According to PBE, Cd5Mg5S2Se8 (Cm) has a harmonic average of the effective mass of holes over crystal directions of 0.415 m_e.